Simulation summary

Within r²SCAN+rVV10, Al_3 on NH-terminated TiN(111), NH filling every site of the next N layer (remark: an idealized termination; this method missed its lab check; reactions weren't searched for, so a lower one may exist) is found to have an energy of the configuration with broken surface bonds relative to the lowest-energy intact one of -1.93 eV.
a 2-atom Nb cluster on the β-Si3N4(10-10) surface terminated by 4.5 NH2 and 4.5 NH per nm² was studied in r²SCAN+rVV10 (remark: this method missed its lab check; reactions weren't searched for, so a lower one may exist), where its energy of the configuration with broken surface bonds relative to the lowest-energy intact one equals -1.32 eV.
Co_5 on Si(111):CH3, one CH3 per outermost Si atom was studied in r²SCAN+rVV10 (remark: this method missed its lab check; reactions weren't searched for, so a lower one may exist), where its energy of the configuration with broken surface bonds relative to the lowest-energy intact one equals 2.98 eV.